Calculated properties

compound  case  functional  remark  energy of the transition state relative to the gas-phase reactant [eV]
reaction HCOOH* → HCO* + OH* on Ru(0001) precovered with 2.9 tmm per nm²  1.02 nm² cell, tmm: trimethylenemethane  optB88-vdW//rev-vdW-DF2  the same calculation in rev-vdW-DF2 missed its lab check on clean surfaces' barriers; any barrier to entering the layer is left out  -0.30